Simulation summary

PBE predicts that La3Co2Ni11Si2 (space group Cmmm) has a calculated band gap on the k-point mesh, which may exceed the true gap (0 if below 0.1 eV) of 0.00 eV.
r²SCAN gives VLiK3O4 (space group C2/c, monoclinic) a calculated band gap on the k-point mesh, which may exceed the true gap (0 if below 0.1 eV) of 1.98 eV.
r²SCAN predicts that CrTm4NaO8 (space group Cmmm, orthorhombic) (remark: 4f levels left out) has a calculated band gap on the k-point mesh, which may exceed the true gap (0 if below 0.1 eV) of 1.97 eV.
PBE+U predicts that GaPtEu (space group Pnma, orthorhombic) has a calculated band gap on the k-point mesh, which may exceed the true gap (0 if below 0.1 eV) of 0.00 eV.
PBE+U predicts that Pb3CuEu5 (space group P6_3/mcm, hexagonal) has a calculated band gap on the k-point mesh, which may exceed the true gap (0 if below 0.1 eV) of 0.00 eV.
PBE+U gives VTeO3F (space group P2_1/m, monoclinic) a calculated band gap on the k-point mesh, which may exceed the true gap (0 if below 0.1 eV) of 2.14 eV.
r²SCAN predicts that Na3SbFe2O6 (space group C2/m) has a calculated band gap on the k-point mesh, which may exceed the true gap (0 if below 0.1 eV) of 0.53 eV.
PBE+U gives ZnEuSi2 (space group I4_1/amd, tetragonal) a calculated band gap on the k-point mesh, which may exceed the true gap (0 if below 0.1 eV) of 0.00 eV.
PBE+U gives La4CoO7 (space group C2/m) a calculated band gap on the k-point mesh, which may exceed the true gap (0 if below 0.1 eV) of 2.07 eV.
PBE+U predicts that Ga12NiEu2 (space group P4/nbm, tetragonal) has a calculated band gap on the k-point mesh, which may exceed the true gap (0 if below 0.1 eV) of 0.00 eV.
PBE gives Ni2Dy3Si3 (space group Cmcm, orthorhombic) (remark: 4f levels left out) a calculated band gap on the k-point mesh, which may exceed the true gap (0 if below 0.1 eV) of 0.00 eV.
PBE+U predicts that Cr2CdB2O7 (space group Pmn2_1, orthorhombic) has a calculated band gap on the k-point mesh, which may exceed the true gap (0 if below 0.1 eV) of 1.55 eV.
PBE+U gives ScTl3V2O8 (space group P-3m1) a calculated band gap on the k-point mesh, which may exceed the true gap (0 if below 0.1 eV) of 2.22 eV.
PBE gives TmCo4B (space group P6/mmm) (remark: 4f levels left out) a calculated band gap on the k-point mesh, which may exceed the true gap (0 if below 0.1 eV) of 0.00 eV.
r²SCAN gives Ir3MnO4F6 (space group Fm-3m, cubic) a calculated band gap on the k-point mesh, which may exceed the true gap (0 if below 0.1 eV) of 0.27 eV.
PBE+U gives Ni6PtEu2P4 (space group Pmn2_1, orthorhombic) a calculated band gap on the k-point mesh, which may exceed the true gap (0 if below 0.1 eV) of 0.00 eV.
PBE+U gives NiMnY2O6 (space group P2_1/c, monoclinic) a calculated band gap on the k-point mesh, which may exceed the true gap (0 if below 0.1 eV) of 1.88 eV.
PBE predicts that PtCrTm2Ge2 (space group Pmmn, orthorhombic) (remark: 4f levels left out) has a calculated band gap on the k-point mesh, which may exceed the true gap (0 if below 0.1 eV) of 0.00 eV.
PBE+U predicts that Sr2Mn3O5 (space group C2/m) has a calculated band gap on the k-point mesh, which may exceed the true gap (0 if below 0.1 eV) of 0.89 eV.
PBE+U gives Li2MnF5 (space group C2/c) a calculated band gap on the k-point mesh, which may exceed the true gap (0 if below 0.1 eV) of 2.38 eV.
PBE+U gives Co3LiRb2F12 (space group C2/m, monoclinic) a calculated band gap on the k-point mesh, which may exceed the true gap (0 if below 0.1 eV) of 1.94 eV.
PBE gives Mo3V2Ge2Si (space group Ibam, orthorhombic) a calculated band gap on the k-point mesh, which may exceed the true gap (0 if below 0.1 eV) of 0.00 eV.
PBE+U gives Pd5Gd2Sr2P5 (space group Cmcm, orthorhombic) a calculated band gap on the k-point mesh, which may exceed the true gap (0 if below 0.1 eV) of 0.00 eV.
PBE+U gives Cd2Co9Gd (space group R-3m, rhombohedral) a calculated band gap on the k-point mesh, which may exceed the true gap (0 if below 0.1 eV) of 0.00 eV.
PBE predicts that Fe3La4Sb8 (space group P-4m2, tetragonal) has a calculated band gap on the k-point mesh, which may exceed the true gap (0 if below 0.1 eV) of 0.00 eV.
r²SCAN predicts that NiBa2Se3O9 (space group P-1, triclinic) has a calculated band gap on the k-point mesh, which may exceed the true gap (0 if below 0.1 eV) of 2.73 eV.
r²SCAN predicts that Cr2Ag6GeF18 (space group P321, trigonal) has a calculated band gap on the k-point mesh, which may exceed the true gap (0 if below 0.1 eV) of 0.00 eV.
PBE gives GaCo5Ho (space group Pnma, orthorhombic) (remark: 4f levels left out) a calculated band gap on the k-point mesh, which may exceed the true gap (0 if below 0.1 eV) of 0.00 eV.
r²SCAN predicts that V2CuLi3O6 (space group C2/m, monoclinic) has a calculated band gap on the k-point mesh, which may exceed the true gap (0 if below 0.1 eV) of 0.00 eV.
PBE+U predicts that CrZnBa3O6 (space group R-3c, rhombohedral) has a calculated band gap on the k-point mesh, which may exceed the true gap (0 if below 0.1 eV) of 1.27 eV.
PBE+U predicts that Mn3Li5Si2O10 (space group P1, triclinic) has a calculated band gap on the k-point mesh, which may exceed the true gap (0 if below 0.1 eV) of 1.14 eV.
r²SCAN predicts that V4AuO10 (space group C2/m) has a calculated band gap on the k-point mesh, which may exceed the true gap (0 if below 0.1 eV) of 0.00 eV.